Simulation summary

crystal; symmetry; system; theory; remark; result; experimental value
Ti5PdSb2; I4/mcm; -; PBE; -; net magnetization 0.00 μB/atom; -
Cs2PbZnF6; Fm-3m; -; HSE06; -; calculated band gap 5.78 eV; -
Li9Mn2P4H; I4/m; -; r2SCAN+rVV10; -; "crystal density 2.03 g/cm³; energy relative to competing phases 87 meV/atom; E_coh 3.03 eV atom⁻¹"; -
LaPtH5; Amm2; -; PBEsol, harmonic; -; "minimum PBEsol ω_opt at Γ (< 0 if imaginary) -52 1/cm; highest Γ-point phonon frequency without LO-TO splitting (PBEsol) 2112 1/cm; minimum phonon wavenumber over wave vectors that double the unit cell (DFT-PBEsol, negative when imaginary) -295 1/cm; PBEsol frequency of the most unstable phonon mode (negative, or 0 if no mode is unstable) -295 1/cm; maximum lattice vibrational frequency at the PBEsol level 2115 1/cm"; -
La3Ag3Sb4; I-43d; -; r²SCAN; -; V/N 26.8 Å3/atom; -
Y2Co15Cu2; R-3m; transition: Curie; PBE force theorem, Monte Carlo; -; TC (magnetic force theorem) 1056 K; -
HfNi3B2; P6/mmm; -; r²SCAN; -; ΔHf -0.47 eV atom⁻¹; -
Li4Ag2Ga; C2; -; r2SCAN+rVV10; -; net magnetization 0.00 μB/atom; -
sodium disilicate (Na2Si2O5); Ccc2; -; r²SCAN; -; "crystal density 2.46 g/cm³; E_coh 5.57 eV atom⁻¹"; Na2Si2O5 (monoclinic, P21/c): density 2.6 g/cm³
Cu2FeO4; Fd-3m; -; r²SCAN; -; ΔHf -1.02 eV atom⁻¹; -
Cr6ZnAs6Te; R3m; -; r²SCAN; -; ΔHf -0.37 eV atom⁻¹; -
CsCdAlSe3; C2; -; HSE06; -; calculated band gap 2.85 eV; -
YFeN2; Pnma; -; r²SCAN; -; net magnetization 0.00 μB/atom; -
Ra2YPaO6; I4/m; -; HSE06; -; V/N 17.2 Å3/atom; -
Ti3SbH; Pm-3m; -; PBEsol; -; "crystal density 6.39 g/cm³; D(EF) 1.04 per eV per atom"; -
YIr2B2C; I4/mmm; (112) surface; r²SCAN; -; electron work function 4.52 eV; -
chromium(II) fluoride (CrF2); P21/c; -; G₀W₀@HSE06; -; "minimum direct quasiparticle gap within a single spin channel (G_0W_0, HSE06 starting point) 5.96 eV; CBM exchange splitting (G0W0, HSE06 starting point) 0.24 eV; HSE06+G0W0 band gap 5.72 eV; energy separation between spin-up and spin-down valence band maxima from one-shot GW on HSE06 5.28 eV"; -
cobalt tetrafluoride (CoF4); P21/c; -; PBE+U; the magnetic order is undecided; "maximum local magnetic moment 2.21 Bohr magnetons; Js 0.47 T; FM stabilisation energy against the most favourable competing order 0.0 meV per magnetic atom"; -
CdI2-type TiCl2; P-3m1; -; r2SCAN+rVV10; -; V/N 21.7 Å3/atom; -
marcasite-type osmium ditelluride; -; -; HSE06; -; calculated band gap 1.13 eV; -
SrVNiAs2; P4/nmm; -; r²SCAN; -; net magnetization 0.00 μB/atom; -
RbRa2Nb3O10; P1; -; HSE06; -; V/N 15.1 Å3/atom; -
PbYVWO8; I-4; -; HSE06; -; calculated band gap 3.78 eV; -
BAsO3; R3; -; r²SCAN; -; V/N 31.9 Å3/atom; -
LiOsWO6; P321; -; r²SCAN; -; energy relative to competing phases 37 meV/atom; -
Mg3B2; P63/mmc; -; r²SCAN; -; "crystal density 2.16 g/cm³; E_coh 3.59 eV atom⁻¹; D(EF) 0.21 per eV per atom"; -
Rb2TiVCl6; P-3m1; -; r2SCAN+U; -; V/N 27.1 Å3/atom; -
MnV3(OH)12; Pc; -; r2SCAN+U+rVV10; the magnetic order is undecided; "maximum local magnetic moment 3.36 Bohr magnetons; Js 0.51 T"; -
rhombohedral nickel carbide; -; -; PBE; -; calculated band gap 0.00 eV; -
ErNi2B2; C2/c; spin-restricted; PBE; -; V/N 12.0 Å3/atom; -
VMnB8; C2/m; -; r²SCAN; -; net magnetization 0.00 μB/atom; -
TcAlSi; P4/nmm; -; r²SCAN; -; net magnetization 0.00 μB/atom; -